Simulation summary

1. Br adsorbed on clean Ge(100)-p(2×2) with tilted dimers, 12.5 atoms/nm², in-plane supercell area: 1.28 nm2: r2SCAN+rVV10 (remark: a rebuilt layer, which a real surface needn't reach) number of broken back bonds in the cell 8
2. TiN(111), with a full layer of O in the places of the next N, after adsorbing 19.4 F per nm², 0.93 nm² cell: r2SCAN+rVV10 (remark: a rebuilt layer, which a real surface needn't reach) number of broken back bonds in the cell 36
3. OH-terminated amorphous SiO2 (restructured, HCl uptake of 1.4 molecules nm⁻²), in-plane supercell area: 1.45 nm2: r2SCAN+rVV10 (remark: a rebuilt layer, which a real surface needn't reach; one patch of a glass that a learned potential made) number of broken back bonds in the cell 2
4. pristine rutile TiO2(110) after adsorption of 3.5 HF/nm², in-plane supercell area: 1.15 nm2: r2SCAN+rVV10 (remark: a rebuilt layer, which a real surface needn't reach; sensitive to the slab's thickness) number of broken back bonds in the cell 4